* amorphous porous organosilicate (SiCOH) with a 2:3 molar ratio of methyl groups to silicon (Si<sub>27</sub>C<sub>18</sub>O<sub>45</sub>H<sub>54</sub> structural model), reaction Si-O + NH3 → Si-NH2 + H-O of one molecule with one Si-O bond, attack at the Si of one SiO3C1 unit, 1.62 Å bond taken as typical, leaving O shared by 2 Si with a bridging angle of 152°: r2SCAN+rVV10 (remark: not checked against measurements; the glass is a bond-switching model) energy of the molecular precursor state relative to the gas-phase molecule plus the empty glass -0.38 eV
* OSG (SiCOH) with a Si-CH<sub>2</sub>-Si to Si-O-Si ratio of 1:3 (Si<sub>32</sub>C<sub>16</sub>O<sub>48</sub>H<sub>32</sub> cell), reaction Si-O + HBr → Si-Br + H-O of one molecule with one Si-O bond, at a typical Si–O–Si linkage of 158°, breaking bond 1.6 Å, target Si bonded to 4 O, leaving O to 2 Si: PBE0-D3(BJ) on r2SCAN+rVV10 geometries (remark: not checked against measurements; the glass is a bond-switching model) energy of the molecular precursor state relative to the gas-phase molecule plus the empty glass -0.43 eV
* hydrogenated amorphous SiCN with 39 atomic percent hydrogen (simulated as Si<sub>36</sub>N<sub>22</sub>C<sub>28</sub>H<sub>54</sub>), reaction Si-CH3 + HCl → Si-Cl + CH4 of one molecule with one Si-CH3 bond, one representative site, d(Si–C) = 1.86 Å, attacked Si bound to 2 N + 2 C, leaving C to 3 H + 1 Si, ∠Si–C–X = 110°, 110°, 113°: r2SCAN+rVV10 (remark: not checked against measurements; the glass is a bond-switching model) energy of the molecular precursor state relative to the gas-phase molecule plus the empty glass -0.23 eV
* non-crystalline SiC hydrogenated to 42 at.% H (cell formula Si<sub>40</sub>C<sub>44</sub>H<sub>60</sub>), reaction Si-Si + H2 → Si-H + H-Si of one molecule with one Si-Si bond, at one 2.49 Å bond picked for a low product, with the attacked Si bonded to 3 C and 1 Si, and the leaving Si to 1 H, 2 C and 1 Si at angles of 96°, 107° and 119° to the bond: PBE0-D3(BJ) on r2SCAN+rVV10 geometries (remark: not checked against measurements; the glass is a bond-switching model) energy of the molecular precursor state relative to the gas-phase molecule plus the empty glass 0.96 eV
* amorphous SiBCN with 8% H (modelled as Si28B24N54C8H10), reaction Si-N + NH3 → Si-NH2 + H-N of one molecule with one Si-N bond, at one 1.67 Å bond picked as typical, with the attacked Si bonded to 3 N and 1 C, and the leaving N to 3 Si at angles of 124° and 140° to the bond: r2SCAN+rVV10 (remark: not checked against measurements; the glass is a bond-switching model; this glass's gap and easiest reactions may be those of defects) energy of the molecular precursor state relative to the gas-phase molecule plus the empty glass 2.71 eV
* organosilicate glass (SiCOH) with CH3/Si = 1 (Si<sub>22</sub>C<sub>22</sub>O<sub>33</sub>H<sub>66</sub> model), reaction Si-CH3 + HCl → Si-Cl + CH4 of one molecule with one Si-CH3 bond, one representative site, d(Si–C) = 1.84 Å, attacked Si bound to 3 O + 1 C, leaving C to 3 H + 1 Si, ∠Si–C–X = 110°, 111°, 112°: r2SCAN on r2SCAN+rVV10 geometries (remark: not checked against measurements; the glass is a bond-switching model) energy of the molecular precursor state relative to the gas-phase molecule plus the empty glass -0.20 eV
* phosphosilicate glass with one P to eight Si (modelled as Si32P4O74), reaction P-O + H2 → P-H + H-O of one molecule with one P-O bond, at one 1.58 Å bond picked for a low product, with the attacked P bonded to 4 O, and the leaving O to 1 P and 1 Si at an angle of 147° to the bond: r2SCAN+rVV10 (remark: not checked against measurements; the glass is a bond-switching model) energy of the molecular precursor state relative to the gas-phase molecule plus the empty glass -0.04 eV
* amorphous SiOCN containing 11 atomic percent hydrogen (modeled as Si<sub>40</sub>O<sub>40</sub>N<sub>18</sub>C<sub>10</sub>H<sub>14</sub>), reaction Si-O + NH3 → Si-NH2 + H-O of one molecule with one Si-O bond, at one 1.68 Å bond picked for a low transition state, with the attacked Si bonded to 2 O, 1 N and 1 C, and the leaving O to 2 Si at an angle of 153° to the bond: r2SCAN on r2SCAN+rVV10 geometries (remark: not checked against measurements; the glass is a bond-switching model; other bonds change too) energy of the molecular precursor state relative to the gas-phase molecule plus the empty glass -0.11 eV
* H-free amorphous silicon oxycarbide with 9 at.% C (Si<sub>42</sub>C<sub>10</sub>O<sub>64</sub> model), reaction Si-O + H2 → Si-H + H-O of one molecule with one Si-O bond, for one reaction site picked to give a low-energy product, where O joining 2 Si at 125° is displaced from Si bonded to 3 O and 1 C, breaking a 1.68 Å bond: rev-vdW-DF2 on r2SCAN+rVV10 geometries (remark: not checked against measurements; the glass is a bond-switching model) energy of the molecular precursor state relative to the gas-phase molecule plus the empty glass -0.14 eV
* Si<sub>30</sub>C<sub>10</sub>O<sub>55</sub>H<sub>30</sub> supercell representing OSG (SiCOH) with 1 terminal methyl per 3 Si, reaction Si-CH3 + H2 → Si-H + CH4 of one molecule with one Si-CH3 bond, single site chosen for a low-energy transition state: bond length 1.84 Å, Si under attack with 3 O and 1 C neighbors, departing C with 3 H and 1 Si neighbors and angles to the bond of 109°, 110° and 115°: PBE0-D3(BJ) on r2SCAN+rVV10 geometries (remark: not checked against measurements; the glass is a bond-switching model) energy of the molecular precursor state relative to the gas-phase molecule plus the empty glass -0.11 eV
* amorphous LaAlO3, reaction La-O + NH3 → La-NH2 + H-O of one molecule with one La-O bond, at one 2.79 Å bond picked for a low transition state, with the attacked La bonded to 6 O, and the leaving O to 4 La at angles of 87°, 127° and 130° to the bond: PBE0-D3(BJ) on r2SCAN+rVV10 geometries (remark: not checked against measurements; a learned potential made the glass; other bonds change too; the search is unsure in glasses with a metal) energy of the molecular precursor state relative to the gas-phase molecule plus the empty glass -1.00 eV
* hydrogenated amorphous SiCN with 21 atomic percent hydrogen (simulated as Si<sub>46</sub>N<sub>32</sub>C<sub>26</sub>H<sub>28</sub>), reaction Si-H + HF → Si-F + H2 of one molecule with one Si-H bond, at one 1.49 Å bond picked as typical, with the attacked Si bonded to H at 1.49, N at 1.87, C at 1.88 and C at 1.98 Å, and the leaving H to 1 Si: PBE0-D3(BJ) on r2SCAN+rVV10 geometries (remark: not checked against measurements; the glass is a bond-switching model; this glass's gap and easiest reactions may be those of defects) energy of the molecular precursor state relative to the gas-phase molecule plus the empty glass -0.44 eV